Computed values

Q: What does rev-vdW-DF2 give for orthorhombic ordered Sn0.5Ge0.5S0.5Se0.5 (Pmc2_1)?
A: The calculated band gap is 0.5 eV.